When the reaction O-H* + HfCl4 → O-HfCl3* + HCl (first ligand exchange) on AlN(10-10), with one OH on each top Al and one H on each top N (0.93 nm² cell) is calculated with r²SCAN+rVV10 (remark: this method missed its lab check on barriers; a lower path may exist; other bonds change too), the overall energy barrier including desorption (largest rise from any state to a later one) is 1.34 eV.
We ran ωB97M-V/SMD//B3LYP-D4 on the second intermediate in the aqueous cleavage of the Si-O bond of Si(OSiH3)(OH)2-OSiH3 (a cluster model of SiO2) by water (helped by H2PO4⁻) (3 further explicit waters, etchant at 1 mol/L, associative path; at this point: adduct) and found that its Wiberg bond index (WBI) for the Si-O bond to the departing group is 0.53, its IAO charge on the central Si atom is 1.86 e and its net atomic charge of the leaving O from IAO population analysis is -1.01 e.
We ran transition-state theory on r²SCAN+rVV10 on a Bi adatom on Mo(110) (remark: this method missed its lab check on barriers) and found that its site-to-site jump frequency per path along the easiest direction at 25 °C is 2400 s⁻¹, its site-to-site jump frequency per path along the easiest direction at 100 °C is 140000 s⁻¹, its site-to-site jump frequency per path along the easiest direction at 250 °C is 1.4e+07 s⁻¹ and its site-to-site jump frequency per path along the easiest direction at 400 °C is 1.8e+08 s⁻¹.
When Ge–O bond cleavage in GeF3-OGe(OH)3 (a cluster model of GeO2) by HF in aqueous solution (microsolvated by 3 extra waters, 1 mol/L etchant, associative route) is calculated with ωB97M-V/C-PCM//B3LYP-D4 (remark: this method missed its lab check), the Gibbs free energy of activation ΔG‡ at 25 °C for the greatest climb from the reactants or any previously reached minimum is 35.5 kJ/mol and the log10 of the reaction rate per bond in 1/s from the Eyring equation at 25 °C with 1 M etchant is 6.6.
When H2O adsorbed on a full inhibitor layer of bis(dimethylamino)dimethylsilane (bound by SiMe2(NMe2)2 → SiC4H12N* + C2H6N*; 1.3 per nm²) on bare W(110) surface (surface cell area 1.48 nm², p = 10 Pa) is calculated with transition-state theory on r²SCAN+rVV10 (remark: this method missed its lab check on layers' densities and losses), the base-10 logarithm of the equilibrium fractional coverage of the intact adsorbate at 250 °C, without reactions is -8.9.
We ran BEEF-vdW on rev-vdW-DF2 geometries on an ordered monolayer of the amine C6H7N (R-NH2 → RNH2*, R = phenyl) on uncoated TiN(100) substrate (remark: not checked against measurements; a small difference, which magnifies errors) and found that its differential reaction energy per molecule from 3.20 to 3.74 molecules/nm² (negative = favorable) is -0.3 eV and its differential reaction energy per molecule from 3.74 to 4.48 molecules/nm² (negative = favorable) is 0.0 eV.
We ran HSE06-D3//r²SCAN+rVV10 on CO2 adsorbed on hydroxylated monoclinic HfO2(-111), with 2.3 terminal OH and 2.3 bridging OH per nm² (coverage 0.76 per nm², intact) (remark: not checked against measurements; at best metastable, as a reacted form is lower in r2SCAN+rVV10) and found that its adsorbate binding energy Eb (more negative = stronger binding) is -1.05 eV.
We ran r²SCAN-D4//ωB97X-D3(BJ) on the gas-phase dissociative electron attachment e⁻ + WO2Me2 → WO2Me + CH3⁻ (remark: not checked against measurements) and found that its thermochemical onset at 0 K is 3.54 eV.
We ran DD-RSH-CAM on a silver-on-indium substitution in ZnInGaO4 (zinc indium gallium oxide) (#160) and found that its nearest-neighbour Ag–O distance, charge state +2 is 2.00 Å, its off-centre displacement of the Ag atom at charge +2 is 0.02 Å, its nearest-neighbour Ag–O distance, charge state +1 is 2.02 Å, its off-centre displacement of the Ag atom at charge +1 is 0.03 Å, its nearest-neighbour Ag–O distance, charge state 0 is 2.18 Å and its off-centre displacement of the Ag atom at charge 0 is 0.01 Å.
We ran PBEsol ΔSCF on r²SCAN+rVV10 geometries on an O atom (in C9H24NO3Si, which has no bond to the surface; bonded to C and Si; one of 3 alike) of reacted (3-aminopropyl)triethoxysilane (turned into C9H24NO3Si (with H from the slab, with no bond to the surface)) on Ru(0001), with a full layer of H in fcc hollows (coverage 0.63 per nm²) (remark: its lab check passed, but had no case like this; other products may be lower; the hole is probably overscreened in this small cell) and found that its O 1s core-level binding energy (CLBE, Fermi-level reference, aligned to one measured peak) is 533.39 eV.
When an inhibitor layer of acetic acid (bound by AcOH + OH* → C2H3O2* + H2O) on amorphous SiO2 surface with an OH density of 4.1 nm⁻² (cell footprint 1.45 nm²) is calculated with r²SCAN+rVV10 (remark: this method missed its lab check on layers' densities and losses; one patch of a glass that a learned potential made; the slab has a lower form), the saturation density of molecules, until sites are exhausted or further molecules bind over 0.5 eV more weakly than the first is 3.4 molecules per nm².
When glide by [100] on the (010) slip plane of WSi2 (tungsten silicide) (#139) (interlayer distance across the slip plane: 1.61 Å) is calculated with r²SCAN, the length of the slip vector, b is 3.211 Å.